K4Sb2Br3Cl9 (space group P-1) by HSEsol → computed E_g^dir 0.87 eV, computed band gap with SOC 0.77 eV, density 2.82 g/cm3, energy above the lowest-energy combination of other phases 12 meV atom⁻¹
Ta2Os (space group I4/mcm) by r²SCAN → enthalpy of formation -0.14 eV per atom
K2LiBO3 (space group C2) by GGA-PBE → density 2.42 g/cm3, energy above the lowest-energy combination of other phases -10 meV atom⁻¹, cohesion energy 4.76 eV per atom [experiment: density = 2.42 g/cm³ (single crystal, directly measured density)]
NaInBr2 (space group Cmcm) by r2SCAN+rVV10 → enthalpy of formation -1.24 eV per atom
ScCrI6 (space group R3) by r2SCAN+rVV10 → enthalpy of formation -1.03 eV per atom
Na2Mn2O5 (space group P-1) by r2SCAN+U → maximum local magnetic moment 2.64 μ_B, saturation magnetization 0.00 T, energy of the lowest non-ferromagnetic order relative to the ferromagnetic state -5 meV per magnetic atom
Ag2HgS2 (space group Pnnm) by HSE → computed E_g^dir 1.42 eV
1T-NbS2 by r²SCAN → net spin moment 0.00 Bohr magnetons per atom
MgPtSi (space group Pnma) by r2SCAN, from the Fermi surface → average plasma frequency 4.77 eV
BaP2 (space group C2/c) by derived from diffusion Monte Carlo on cohesion (with LDA's fixed nodes, against r2SCAN+rVV10) → reduction in cohesive energy by diffusion Monte Carlo 0.26 eV per atom
IrSeI (space group C2/m) by r2SCAN+D4 → density 8.61 g/cm3, energy above the lowest-energy combination of other phases 64 meV atom⁻¹
Ta4WGe3B (space group Cmcm) by GGA-PBE → density 13.69 g/cm3, energy above the lowest-energy combination of other phases 77 meV atom⁻¹, cohesion energy 6.80 eV per atom, total DOS at the Fermi energy 0.44 per eV per atom